{"formula": "Ag6ZnO8", "sg": "Fm-3m", "xc": "DFT (LDA)", "density of states within about 0.4 eV of the Fermi energy [states/eV per atom]": 0.466}
{"formula": "wolframite-type FeWO4 (001)", "case": "9.8 Å film", "xc": "hybrid DFT (HSE06)", "E_vac − E_CBM [eV]": 4.70}
{"formula": "BaCa3Al8", "sg": "P3m1, no. 156", "case": "Hf_Ca (next to 12 Al, 3 Ba and 1 Ca), 1 in 9", "xc": "DFT (r2SCAN)", "remark": "doubtful: it includes the strain energy of another functional's geometry", "ΔE_sub [eV]": 0.94}
{"formula": "RhAs", "sg": "Pnma", "case": "(100) surface, 5.6 Å film", "xc": "hybrid DFT (HSE06)", "density of states within about 0.2 eV of the Fermi energy [states/eV per atom]": 0.490}
{"formula": "K2TlBr3", "sg": "Immm", "case": "(010) surface, 9.8 Å film", "xc": "hybrid DFT (HSE06)", "mean NN distance [Å]": 3.294, "film thickness measured between the outermost atomic centers [Å]": 6.762, "closest atom–atom distance [Å]": 3.280}
{"formula": "Ti4Fe2As3", "sg": "Amm2", "case": "(010) surface, 11.1 Å film", "xc": "r2SCAN+rVV10", "remark": "doubtful: it includes the strain energy of another functional's geometry", "specific surface energy [J/m²]": 1.97}
{"formula": "LiGaSi", "sg": "F-43m, no. 216", "xc": "hybrid DFT (HSE06)", "remark": "doubtful: it includes the strain energy of another functional's geometry", "ΔEf [eV/atom]": -0.19}
{"formula": "D022 NbAl3", "case": "Sb_Al (site 1 of 2), 1 in 27", "xc": "r2SCAN+SOC", "remark": "doubtful: it includes the strain energy of another functional's geometry", "ΔE_sub [eV]": 2.28}
{"formula": "Mg3ZnAl3Ge2", "sg": "P31m, no. 157", "case": "neutral Mg_i, 27-atom cell", "xc": "DFT (r2SCAN)", "density of states within about 0.4 eV of the Fermi energy [states/eV per atom]": 0.311}
{"formula": "Ag2BrCl3", "sg": "Pm, no. 6", "case": "two-dimensional crystal, 3 layers", "xc": "v2-sregTM", "density of states within about 0.2 eV of the Fermi energy [states/eV per atom]": 0.850}
{"formula": "ScMoO2", "sg": "R-3m", "case": "(11-20) surface, 4.5 Å film", "xc": "DFT (r2SCAN)", "remark": "doubtful: a missing or small moment may come from starting with too little spin, or none", "work function φ [eV]": 2.71}
{"formula": "Ca2Cu4ZnSi3", "sg": "P-4m2, no. 115", "case": "neutral Cu_Si (4-fold site), 30-atom cell", "xc": "DFT (r2SCAN)", "density of states within about 0.4 eV of the Fermi energy [states/eV per atom]": 0.401}
{"formula": "Cr2Pd3Pt3", "sg": "Fmmm, no. 69", "xc": "DFT-PBEsol", "isotropic Poisson ratio (VRH)": 0.307, "polycrystalline longitudinal sound velocity [km/s]": 4.998, "aggregate shear-wave velocity VS [km/s]": 2.639, "θD^el [K]": 362.7, "highest phonon frequency at q = 0 for the cell used in the calculation [1/cm]": 254.6}
{"formula": "Zr3CoBi", "sg": "P2_1/m, no. 11", "xc": "optB86b-vdW", "calculated band gap Eg [eV]": 0.00}
{"formula": "Zr2IrNi3Si4", "sg": "P-4m2, no. 115", "case": "Ta_Zr, 1 in 8", "xc": "DFT (r2SCAN)", "density of states within about 0.4 eV of the Fermi energy [states/eV per atom]": 0.359}
{"formula": "AgCuAl2S4", "sg": "I-42m, no. 121", "xc": "DFT-PBEsol", "harmonic mean of the directional hole effective masses [m_0]": 0.535, "G_Hill [GPa]": 27.07, "Young's modulus (Voigt–Reuss–Hill average) [GPa]": 73.32, "c11 [GPa]": 107.6, "c12 [GPa]": 75.85}